Simulation summary

We ran HSE on Li2CN2 (I4/mmm) and found that its calculated minimum direct energy gap is 4.98 eV.
When Cs3Tl4Ca2Cl11 (Imm2) is calculated with r2SCAN+rVV10, the total magnetic moment per atom is 0.00 μ_B/atom.
We ran r²SCAN on NaAgNb2O6 (R3) and found that its heat of formation is -2.41 eV per atom.
When SnGeCl2F2 (P21) is calculated with r2SCAN+rVV10, the heat of formation is -1.72 eV per atom.
We ran r2SCAN+rVV10 on Ba2Pd2I (P63/mmc) and found that its highest Drude plasma frequency along any direction is 3.12 eV and its plasma frequency anisotropy ω_p,mid/ω_p,min is 2.5.
We ran r²SCAN on Ca3AsCl3 (I4132) and found that its V/N is 27.6 Å³ per atom.
When GaTeI (Pnma) is calculated with r2SCAN+D4, the smallest energy separation to the next band among states near the valence band maximum is 0.00 eV, the hole effective mass in the lightest direction is 0.37 m₀, the largest principal effective mass of holes is 47.35 m₀, the energy separation to the next band at the valence band maximum is 0.03 eV and the average in-plane electron effective mass is 0.31 m₀.
When Sr2ThMn2As4 (C2/m) is calculated with r²SCAN, the largest principal effective mass of holes is 2.48 m₀, the energy separation to the next band at the valence band maximum is 0.95 eV, the closest approach in energy of the next band to the lowest conduction band in the vicinity of the CBM is 0.71 eV and the smallest energy separation to the next band among states near the valence band maximum is 0.40 eV.
We ran r²SCAN on WTeO6 (P312) and found that its calculated density is 7.51 g/cm³, its E_compound − E_competing phases is 72 meV per atom and its cohesion energy is 4.96 eV per atom.
When KBaAlF6 (P3m1) (temperature: 300) is calculated with Boltzmann equation in PET-MAD, on a structure that the potential relaxed and DFT didn't, the mean lattice thermal conductivity κ_L at 300 K (BTE, machine learning potential) is 2.32 W/(m K), the lattice thermal conductivity along the most conductive direction at 300 K from the Boltzmann transport equation with a machine-learned potential is 2.37 W/(m K), the Boltzmann-transport lattice thermal conductivity κ_l along the poorest-conducting direction at 300 K from a machine-learned force field is 2.23 W/(m K), the highest-to-lowest directional ratio of lattice thermal conductivity κ_l at 300 K obtained by solving the BTE with a machine learning potential (MLP) is 1.06, the directionally averaged lattice thermal conductivity κ_L of the isotopically pure crystal at 300 K from the phonon BTE with an ML potential is 2.33 W/(m K) and the avg. phonon linewidth/frequency (300 K, BTE, ML potential) is 2.8 %.
We ran r2SCAN+D4 on YSeBr (Pmmn) (remark: without LO-TO splitting) and found that its ω_max(Γ) is 214 1/cm.
When LiTlMg2Te3 (P3m1) is calculated with HSE06 with spin-orbit coupling, the valley splitting at the valence band maximum (HSE06) is 0.000 meV and the offset of the smallest direct gap above the band gap from the HSE06 hybrid functional with spin-orbit interaction is 0.56 eV.